Computed values

Formula; Space group; System; Theory; Remark; Result
tetragonal Ti-V-Fe compound Ti₂VFe; P4/mmm, no. 123; -; SevenNet-l3i5 (machine-learned potential); -; cell volume per atom 14.0 Å3/atom
NbRh2Zn; I4/mmm; (100) surface, 4.0 Å film; optB88-vdW; -; work function Φ 4.95 eV
SrIn2N2; P63/mmc; neutral In vacancy, 40-atom cell; DFT (LDA); -; "calculated energy of the lowest unoccupied state relative to the highest occupied state 0.000 eV; calculated largest gap near EF 0.200 eV"
HNiOF; R3m; Bi substituting for Ni, 1 in 7; DSH; -; "calculated largest gap near EF 5.268 eV; calculated energy of the lowest unoccupied state relative to the highest occupied state 1.413 eV; total spin moment per cell 11 Bohr magnetons; max. atomic spin moment ms 1.833 Bohr magnetons"
hexagonal Mg₃Y₃PtSi₂ (magnesium yttrium platinum silicide); P6̄2m, no. 189; -; DFT-HSE06; -; calculated bandgap energy 0.00 eV
orthorhombic CaZrO₃(001) slab; -; 8.3 Å film; MACE-MPA-0 (machine-learned potential); -; E_surf 1.08 J m-2
monoclinic ZrSn₂S₅Se; Cm, no. 8; -; PET-OMat-S+D3(BJ) (machine-learned potential); -; ΔEf -0.83 eV atom⁻¹
trigonal CsScCdBr₆ (cesium scandium cadmium bromide); P312, no. 149; (112̄0) surface plane, 14.0 Å film; DFT-PBEsol; -; E_surf 0.13 J m-2
trigonal BaSrAl₄O₈ (barium strontium aluminum oxide); P3̄1m, no. 162; -; DD-PBE0; -; "calculated largest gap near EF 7.848 eV; calculated energy of the lowest unoccupied state relative to the highest occupied state 7.848 eV"
trigonal YHBrI; P3̄m1, no. 164; 2D form, 3 layers; MS0; -; calculated minimum direct energy gap 3.906 eV
orthorhombic Ti₅Ta₅Si₆ (titanium tantalum silicide); Amm2, no. 38; neutral vacancy on the Ti sublattice (V(Ti)) (8-fold site), 32-atom cell; r²SCAN+SOC; -; D(E) averaged from about 0.4 eV below to about 0.4 eV above EF 0.656 states/eV per atom
orthorhombic La-Pt-Ni-Ga compound La₂Pt₄NiGa₃; C222, no. 21; Pb substituting for Ga (Pb(Ga)) (5-fold site), 1 in 9; rev-vdW-DF2; doubtful: it includes the strain energy of another functional's geometry; substitution energy E_sub 1.82 eV